Calculated properties

1. CH<sub>3</sub>/I-functionalized Si(111) (CH<sub>3</sub>:I = 2:1, ε = −3%): DFT (PBEsol) (remark: counted from the hydrogen-terminated face) induced surface stress -0.811 N/m